WC run on ordered Sn0.25Ge0.5Si0.25O2 (Cmm2, No. 35), gallium replacing germanium (Ga_Ge) (site 1 of 2), 1 out of 4 (remark: doubtful: it includes the strain energy of another functional's geometry) finished: substitution energy = 0.59 eV
MACE-MPA-0+D3(BJ) (machine-learned potential) run on Sc2InN3 (P-3m1), S substituting for N (next to 3 In and 3 Sc), 1 in 12 finished: substitution energy = 1.40 eV
LDA run on NaTl-type ZnLi (Fd-3m, No. 227), cadmium replacing zinc (Cd_Zn), 1 out of 16 finished: substitution energy = 0.00 eV
PBEsol run on lanthana (P-3m1, No. 164), fluorine replacing oxygen (F_O) (6-fold site), -1% (0001) epitaxial strain, dopant fraction 1/18 finished: substitution energy = 0.81 eV
PET-OMat-S (machine-learned potential) run on AuLi2P (P63/mmc, No. 194), cadmium replacing lithium (Cd_Li), 1 out of 16 finished: substitution energy = 1.63 eV
PBE+D4 run on Mg2AsH (P4/mmm), Se substituting for As, 1 in 8 finished: substitution energy = -0.78 eV
MACE-MPA-0 (machine-learned potential) run on PtHfSi (Pnma, No. 62), titanium replacing hafnium (Ti_Hf), 1 out of 8 finished: substitution energy = 0.31 eV
optB88-vdW run on Ga2InN3 (P3m1, No. 156), cadmium replacing indium (Cd_In) (site 2 of 2), 1 out of 6 (remark: doubtful: it includes the strain energy of another functional's geometry) finished: substitution energy = 1.41 eV
SevenNet-l3i5 (machine-learned potential) run on elemental silver, substitutional gold (Au_Ag), 1 out of 27 finished: substitution energy = -0.16 eV
PBE run on WSi2C3 (P3m1), As substituting for C (site 4 of 6), 1 in 24 finished: substitution energy = 2.87 eV
LDA run on PtSnSSe3 (P3m1, No. 156), antimony replacing selenium (Sb_Se) (site 1 of 3), 1 out of 12 (remark: doubtful: it includes the strain energy of another functional's geometry) finished: substitution energy = 0.22 eV
revTPSS run on ReMoS2Te2 (Imm2, No. 44), antimony replacing rhenium (Sb_Re), 1 out of 4 (remark: doubtful: it includes the strain energy of another functional's geometry) finished: substitution energy = 1.94 eV
MACE-MPA-0 (machine-learned potential) run on ordered Cd0.8Zn0.2S0.6Se0.4 (Cm, No. 8), chlorine replacing sulfur (Cl_S) (site 1 of 3), 1 out of 9 finished: substitution energy = -0.05 eV
PET-OMat-S (machine-learned potential) run on ordered In0.25Ga0.25Al0.5N (P-42m, No. 111), magnesium replacing indium (Mg_In), 1 out of 4 finished: substitution energy = -0.78 eV
PBE+D3 run on trigonal magnesium antimonide, indium replacing magnesium (In_Mg) (7-fold site), 1 out of 18 (remark: doubtful: it includes the strain energy of another functional's geometry) finished: substitution energy = 0.82 eV
MACE-MPA-0 (machine-learned potential) run on cubic zirconium mononitride, molybdenum replacing zirconium (Mo_Zr), 1 out of 16 finished: substitution energy = 2.87 eV
PBEsol run on cubic SrTiO3 (Pm-3m), Cl substituting for O, 1 in 24 (remark: doubtful) finished: substitution energy = 3.86 eV
PET-OMat-S+D3(BJ) (machine-learned potential) run on ordered Si0.75Ge0.25C (P-43m, No. 215), indium replacing germanium (In_Ge), 1 out of 4 finished: substitution energy = 2.75 eV
PBEsol+D3 run on ordered Ga0.25Al0.75N (P-43m, No. 215), lead replacing aluminum (Pb_Al), 1 out of 12 (remark: doubtful: it includes the strain energy of another functional's geometry) finished: substitution energy = 6.05 eV
PBEsol run on thorium hexaboride (Pm-3m, No. 221), lanthanum replacing thorium (La_Th), 1 out of 4 (remark: doubtful) finished: substitution energy = -0.52 eV
PBE+D3(BJ) run on WSeTe (P63mc), I substituting for Te, 1 in 8 finished: substitution energy = 0.92 eV
LDA run on ordered Ba1.5Sr1.5P2O8 (C2/m, No. 12), nitrogen replacing oxygen (N_O) (site 1 of 6), 1 out of 16 (remark: doubtful: it includes the strain energy of another functional's geometry) finished: substitution energy = 5.23 eV
PET-OMat-S (machine-learned potential) run on CdCr2S4 (I41/amd), Bi substituting for Cd, 1 in 4 finished: substitution energy = 1.69 eV
revPBE run on zinc silicon nitride (P3m1, No. 156), oxygen replacing nitrogen (O_N) (next to 3 Si and 1 Zn), 1 out of 18 (remark: doubtful: it includes the strain energy of another functional's geometry) finished: substitution energy = 0.02 eV